First-principles data

* tetragonal Mg4Ni (P4/nbm): r2SCAN mass per unit volume 2.55 g/cc, ΔE vs. competing phases 131 meV per atom, cohesive energy 2.24 eV/atom, electronic DOS g(EF) 0.31 per eV per atom
* tetragonal Sr5Ag2O8 (I4/mmm): r2SCAN mass per unit volume 5.78 g/cc, ΔE vs. competing phases -15 meV per atom, cohesive energy 4.61 eV/atom
* tetragonal Pd6PbBi (P4/mmm): r2SCAN mass per unit volume 12.84 g/cc, ΔE vs. competing phases 9 meV per atom, cohesive energy 3.98 eV/atom, electronic DOS g(EF) 0.38 per eV per atom
* Rb3FeO3 (C2/m): r2SCAN+U mass per unit volume 4.23 g/cc, ΔE vs. competing phases -1 meV per atom
* rhombohedral BaLa2Ru (R-3m): r2SCAN mass per unit volume 5.38 g/cc, ΔE vs. competing phases 85 meV per atom, cohesive energy 4.20 eV/atom, electronic DOS g(EF) 0.56 per eV per atom
* Bi3Te4 (R-3m): LDA mass per unit volume 8.31 g/cc, ΔE vs. competing phases 45 meV per atom, electronic DOS g(EF) 0.45 per eV per atom
* PbCd16Zn15Se32 (I-4m2): HSE06 mass per unit volume 5.42 g/cc, ΔE vs. competing phases 26 meV per atom
* cubic Sc4C3 (I-43d): r2SCAN mass per unit volume 3.84 g/cc, ΔE vs. competing phases -46 meV per atom, cohesive energy 6.21 eV/atom
* TiTa4B6 (Cmmm): r2SCAN mass per unit volume 12.02 g/cc, ΔE vs. competing phases 12 meV per atom, cohesive energy 7.63 eV/atom, electronic DOS g(EF) 0.18 per eV per atom
* orthorhombic PrInO3 (Pnma): HSE06 mass per unit volume 7.31 g/cc, ΔE vs. competing phases 7 meV per atom
* WSb2O6 (C2/m): r2SCAN+rVV10 mass per unit volume 6.92 g/cc, ΔE vs. competing phases 114 meV per atom, cohesive energy 5.19 eV/atom; vs lab value: WSb2O6 (tungstibite, P21212): density 6.9 g/cm³ (single crystal)
* orthorhombic BaMg5Ga2 (Immm): r2SCAN mass per unit volume 3.30 g/cc, ΔE vs. competing phases -18 meV per atom, cohesive energy 2.30 eV/atom, electronic DOS g(EF) 0.40 per eV per atom
* hexagonal ZrNi3Ga2 (P63/mmc): r2SCAN mass per unit volume 8.30 g/cc, ΔE vs. competing phases 3 meV per atom, cohesive energy 4.74 eV/atom, electronic DOS g(EF) 0.51 per eV per atom
* La2MgNiO6 (R-3): r2SCAN+U mass per unit volume 6.65 g/cc, ΔE vs. competing phases -9 meV per atom
* CaCu2SnSe4 (I-4): r2SCAN mass per unit volume 4.83 g/cc, ΔE vs. competing phases 126 meV per atom, cohesive energy 3.63 eV/atom
* GeNb2Te4 (P21/c): r2SCAN+rVV10 mass per unit volume 6.90 g/cc, ΔE vs. competing phases -27 meV per atom, cohesive energy 4.50 eV/atom
* monoclinic Cd2Zn2TeSe3 (C2): r2SCAN+rVV10 mass per unit volume 5.62 g/cc, ΔE vs. competing phases 25 meV per atom, cohesive energy 2.78 eV/atom
* tetragonal BaAl2Te4 (P4/nbm): r2SCAN+rVV10 mass per unit volume 4.73 g/cc, ΔE vs. competing phases -70 meV per atom, cohesive energy 3.86 eV/atom
* hexagonal Nb2Co3Ge (P63/mmc): r2SCAN+rVV10 mass per unit volume 8.90 g/cc, ΔE vs. competing phases 44 meV per atom, cohesive energy 5.69 eV/atom, electronic DOS g(EF) 0.63 per eV per atom
* ZrSb (P63/mmc): r2SCAN mass per unit volume 7.07 g/cc, ΔE vs. competing phases 21 meV per atom, cohesive energy 4.91 eV/atom, electronic DOS g(EF) 0.41 per eV per atom
* monoclinic La4Mg3Ir2 (P2/m): r2SCAN mass per unit volume 6.68 g/cc, ΔE vs. competing phases 36 meV per atom, cohesive energy 4.37 eV/atom, electronic DOS g(EF) 0.64 per eV per atom
* LiNbO3-type ZnTiO3: r2SCAN mass per unit volume 5.22 g/cc, ΔE vs. competing phases 35 meV per atom, cohesive energy 5.56 eV/atom; vs lab value: ZnTiO3 (R-3): density 5.12 g/cm³ (298 K)
* orthorhombic SrPrCuSe3 (Pnma): r2SCAN+rVV10 mass per unit volume 5.70 g/cc, ΔE vs. competing phases -11 meV per atom
* trigonal K8Li8Pb7VF48 (P312): PBE0 mass per unit volume 3.88 g/cc, ΔE vs. competing phases 0 meV per atom